Computed values

The recoil ejection of O from the surface of initially bare TiN(100), with N replaced by 2 O at 11.2 per nm² (kick along the outward normal to the O atom, which has 2 O-Ti bonds to the surface and lies 0.08 Å below the highest atom, 0.71 nm² cell at 0 K, one trajectory after a recoil of 11.31 eV) was studied in r²SCAN molecular dynamics, where its normal kinetic energy of the O atom at 56.5 fs equals 0.99 eV and its normal kinetic energy of the O atom at 72.25 fs equals 0.73 eV.
Within r²SCAN molecular dynamics, the recoil ejection of O from the surface of initially bare cubic TaN(100), then modified (added O: 7.8 per nm²) (kick along the outward normal to the O atom, which has 2 O-Ta bonds to the surface and is outermost, 0.77 nm² cell at 0 K, one trajectory after a recoil of 11.1 eV) is found to have a normal kinetic energy of the O atom at 4.75 fs of 9.75 eV, a normal kinetic energy of the O atom at 10.06 fs of 6.86 eV, a normal kinetic energy of the O atom at 15.41 fs of 4.53 eV, a normal kinetic energy of the O atom at 23.36 fs of 2.89 eV, a normal kinetic energy of the O atom at 32.78 fs of 2.09 eV and a normal kinetic energy of the O atom at 43.34 fs of 1.64 eV.